r2SCAN ΔSCF on r2SCAN+rVV10 geometries run on GaN(10-10) fully covered with Ga-NH2 and N-H groups (one NH2 per top Ga, one H per top N), Cl atom (bonded to Hf; one of 2 alike) of intact adsorbed HfCl4, adsorbed at a surface density of 1.01 × 10¹⁴ per cm² (remark: not checked against measurements) finished: chemical shift ΔE_b of the chlorine 2p3/2 binding energy relative to chlorine bonded to hafnium in HfCl4 vapour = -3.63 eV, initial-state contribution to the Cl 2p3/2 core-level shift relative to Cl bonded to Hf in gas-phase HfCl4 = -2.53 eV, screening contribution to the Cl 2p3/2 binding energy shift with respect to Cl bound to Hf in gaseous HfCl4 = -1.10 eV
r2SCAN ΔSCF on r2SCAN+rVV10 geometries run on bare TiN(100) surface, Cl atom (in Cl3Si; bonded to Si, and to Ti of the surface; one of 4 alike) of the adsorbed product of the step Si2Cl6 → SiCl3* + SiCl3* (SiCl3 = trichlorosilyl), adsorbed at a surface density of 0.86 × 10¹⁴ per cm² (remark: not checked against measurements; the product may have lower forms) finished: Cl 2p3/2 BE shift (after adding the work function of the surface without adsorbates, reference: Cl attached to Si in Si2Cl6 vapor) = -3.82 eV, Cl 2p3/2 BE shift, initial-state part (adsorbate-free surface WF added, reference: Cl bonded to Si in gas-phase Si2Cl6) = -1.68 eV, electronic relaxation part of the work-function-corrected chlorine 2p3/2 XPS shift vs. Cl attached to Si in Si2Cl6 vapour (Φ of the adsorbate-free surface added) = -2.14 eV
RPBE ΔSCF on r2SCAN+rVV10 geometries run on pristine CoSi2(111) terminated by a complete Si–Co–Si triple layer, Cl atom (bonded to Ta; Cl-Ta 2.28 Å; one of 2 alike) of intact adsorbed TaCl5, adsorbed at a surface density of 0.91 × 10¹⁴ per cm² (remark: not checked against measurements; at best metastable, as a reacted form is lower) finished: ΔE_B(Cl 2p3/2) + Φ(adsorbate-free surface), relative to the average over 5 Cl bonded to Ta in gaseous TaCl5 = -2.32 eV
HSE06 ΔSCF on r2SCAN+rVV10 geometries run on bare In0.5Ga0.5As(110), Cl atom (bonded to Mo, and to In of the surface) of intact adsorbed MoO2Cl2, coverage 0.69 per nm² (remark: not checked against measurements; the alloy is an ordered stand-in) finished: chemical shift ΔE_b of the chlorine 2p3/2 binding energy relative to chlorine bonded to molybdenum in MoO2Cl2 vapour = -2.89 eV